Simulation summary

We ran r2SCAN+rVV10 on the reaction N-H* + WF6 → N-WF5* + HF at a full inhibitor layer of acetylacetone (enol) (bound by Hacac + NH2* → C5H7O2* + NH3; 3.4 per nm²), less one molecule per cell, on NH<sub>2</sub>/NH-terminated amorphous Si<sub>3</sub>N<sub>4</sub> (4.3 NH<sub>2</sub>/nm², 4.3 NH/nm²) (1.16 nm² cell) (remark: not checked against measurements; from a constrained structure, not a true saddle; its edge-sharing tetrahedra may be unusually reactive; one patch of a glass that a learned potential made; the slab has a lower form) and found that its saddle-point energy relative to the isolated reactants is 0.93 eV, its ΔE‡ (from the adsorbed state) is 1.40 eV and its increase in TS energy caused by the inhibitor, relative to the uninhibited surface, each at its best site is 1.37 eV.
When the reaction O-H* + Hf(OtBu)4 → O-Hf(OtBu)3* + tBuOH (Hf(OtBu)4 = tetrakis(tert-butoxo)hafnium) at a full inhibitor layer of butylphosphonic acid (bound by BuPO3H2 + OH* → PC4H10O3* + H2O; 3.4 per nm²) on amorphous SiO<sub>2</sub> with 4.1 OH per 100 Å² of surface (1.45 nm² cell) is calculated with r2SCAN+rVV10 (remark: not checked against measurements; from a constrained structure, not a true saddle; one patch of a glass that a learned potential made; other bonds change too; the slab has a lower form), the saddle-point energy relative to the isolated reactants is 5.80 eV.